Calculations on rock-salt BaO (space group Fm$\bar{3}$m) with DFT (PBE) yield a lattice constant a of 5.593 Å, a density of 5.822 g/cm³, a mean distance to the nearest neighbour of 2.796 Å and a mean distance from Ba to its 6 nearest neighbours of 2.796 Å. In the lab, it shows a = 5.5 Å (fcc) and a density of 5.992 g/cm³ (rock salt, 298 K, X-ray density).